Simulation summary

Sr3CaAu2O4Cl2 (space group Pm) was studied in GGA-PBEsol, where its energy of mixing from Ca2AuO2Cl and Sr2AuO2Cl in the R-3m structure equals 6.684 meV/atom.